According to r2SCAN+rVV10, Sr₂P₂S₆·10H₂O (P1̄, no. 2) has a bulk modulus of 28 GPa.

At the r²SCAN level, Bi₂CeLi₃Se₆ (C2/m, no. 12) shows a mean Bader basin volume (Li) of 4.2 Å³, a mean Bader basin volume (Ce) of 21.2 Å³, a mean Bader basin volume (Bi) of 23.2 Å³ and a mean Bader basin volume (Se) of 36.1 Å³.

According to r2SCAN+rVV10 shifted to the HSE06 gap, K3Ce2TmS6 (C2/m) has a refractive index at long wavelengths of 2.01, an electronic permittivity of 4.02, a refractive index at 589 nm of 2.06, a birefringence at long wavelengths of 0.097, a birefringence at 589 nm of 0.114 and a Abbe number of 24.

According to r²SCAN, Sn-119 Mossbauer data on SnNiMg₂ (P6₃/mmc, no. 194) has an isomer shift against CaSnO3 or SnO2 (Sn) of 1.75 mm/s, a quadrupole splitting (Sn) of -2.05 mm/s, a field gradient Vzz (Sn) of 24.7 ×10²¹ V/m² and a field gradient's asymmetry (Sn) of 0.00.

According to r²SCAN, PtPd₈V₂ (C2/m, no. 12) has a mean Bader basin volume (V) of 10.0 Å³, a mean Bader basin volume (Pd) of 15.5 Å³ and a mean Bader basin volume (Pt) of 17.3 Å³.

According to r²SCAN, Au₅Zr₃ (P4/mmm, no. 123) has a formation energy of -0.61 eV per atom.

At the r²SCAN level, Sc3RhGa5 (Amm2) shows a mean Bader charge (Sc) of 1.50 e, a mean Bader charge (Rh) of -1.23 e and a mean Bader charge (Ga) of -0.65 e.

At the HSE06 + spin-orbit coupling level, Ag2HgGeTe2Se2 (Fmm2) shows a hole mass of 0.35 m_e, a hole mass in the lightest direction of 0.16 m_e, a hole mass in the heaviest direction of 1.8 m_e, a hole density of states mass of 0.35 m_e and an effective density of valence states at 300 K of 5.2e+18 per cm³.

According to r2SCAN+rVV10, La₆CBi₃ (P2₁/c, no. 14) has a mean Bader basin volume (La) of 28.8 Å³, a mean Bader basin volume (C) of 19.6 Å³ and a mean Bader basin volume (Bi) of 45.2 Å³.

According to r²SCAN, InAuPdMg (F4̄3m, no. 216) has a shear modulus of 30.6 GPa, a Young's modulus of 84.3 GPa, a Poisson ratio of 0.38, a density of 10.5 g/cm³, a hydrostatic bulk modulus of 114 GPa and a universal anisotropy index of 4.1.

At the r2SCAN + spin-orbit coupling level, GaCo₂Ti₃ (P4/mmm, no. 123) shows a spin magnetisation of 0.39 T.

According to r²SCAN, BaPtZn2 (Cmcm) has an absorption of a small sphere in water (400 to 700 nm) of 24 μm²/μm³ and an absorption of a small sphere in water (700 to 1350 nm) of 6.6 μm²/μm³.